Calculated properties

CF2 adsorbed on bare Si(111), with adatoms and rest atoms (2×2), coverage 0.65 per nm², intact | r2SCAN+rVV10 (remark: the gap nearly closes, so it's sensitive to the cell and method; at best metastable, as a reacted form is lower in r2SCAN+rVV10) | slab deformation energy: 0.44 eV | deformation energy of the adsorbate: 0.10 eV | interaction energy between the distorted adsorbate and distorted surface: -2.48 eV | E<sub>c</sub>^nl contribution to E<sub>ads</sub>: -0.13 eV | ΔZPE_ads: 0.06 eV | highest-frequency harmonic mode of the adsorbate: 1218 cm-1